Calculated properties

compound; space group; method; result
CsVHP3O10; C2/c; r2SCAN+U; "bulk over shear modulus 1.60; longitudinal sound speed 5.62 km/s; transverse sound speed 3.28 km/s; mean sound speed 3.64 km/s; Debye temperature 449 K; minimum lattice thermal conductivity 1.2 W/(m K)"
MnFe3; P63/mmc; DFT (r2SCAN); formation energy 0.16 eV/atom
Ni4Mo4O17(O2); P1; hybrid DFT (HSE06); "sizes of the largest moments within atomic spheres (Ni) 1.89 μB; sizes of the largest moments within atomic spheres (O) 1.39 μB"
Rb2PuO2Cl4; C2/m; r2SCAN+rVV10; "energy above hull 0.0 meV/atom; cohesive energy 4.16 eV/atom; density 4.24 g/cm³; formation energy with spin-orbit coupling -2.378 eV/atom"